Computed values

r²SCAN + T-matrix gives H_i in indium nitride (InN) (in the q = +1 charge state) (remark: not checked against measurements; the defect's scattering is probably a little low; a charged defect's resonance can depend on the cell's size; rough, as an atom is too loosely held to be harmonic) a frequency of the lowest phonon-scattering resonance, sharp or broad, determined from scattering phase shifts of 2.4 THz.

r²SCAN + T-matrix gives Na_i in germanium (Ge) (in the q = +1 charge state) (remark: not checked against measurements) a frequency of the lowest phonon-scattering resonance, sharp or broad, determined from scattering phase shifts of 3.8 THz.